Calculations on a substitutional rhenium impurity at the iridium site (ReIr) in IrSi in Pnma, No. 62 (chemical-potential range limited by precipitation of the pure elements or by vacancies forming spontaneously, without other compounds as competing phases) with optB86b-vdW on r2SCAN geometries (remark: not checked against measurements) yield a Re impurity formation energy in the Ir-rich limit, referenced to bulk Re of 1.40 eV and a Re impurity formation energy in the Si-rich limit, referenced to bulk Re of 0.10 eV.